DFT results

Pd2Tl3 in P-3m1; HSE12s; theoretical VBM–CBM gap 0.00 eV
In4AuSb2As3 in Imm2, #44; rev-vdW-DF2; average volume per atom 31.2 Å³/atom
BaCaGa in I4mm, #107; PET-OMAD-S (machine-learned potential); minimum optical phonon frequency ω_min at the Γ point (imaginary modes negative) 77.51 cm⁻¹
ordered GeS0.5Te1.5 in Cm, #8; HSE06+D3(BJ); theoretical minimum direct energy gap 0.641 eV